We ran DFT (r2SCAN) on ordered Mg0.5Zn0.5O (space group P-4m2, No. 115) (-1.6% isotropic strain within the (100) plane) and found that its directionally averaged hole effective mass (harmonic mean) is 0.944 m_0, its strain energy is 4.335 meV per atom and its half-trace of the in-plane stress tensor (compression negative) is -3.642 GPa.